Simulation summary

AlGaIn2Se6 in R3 (+3% strain applied along the [0001] axis) was studied in DFT-PBE, where its strain averaged over the two transverse directions equals -0.666 %.
Sn2CuPd in Pnnm (same cell size and shape as AuCuSn2) was studied in DFT-PBEsol, where its average nearest-neighbour interatomic distance equals 2.689 Å and its average distance from the Pd site to its 8 nearest neighbors equals 2.745 Å.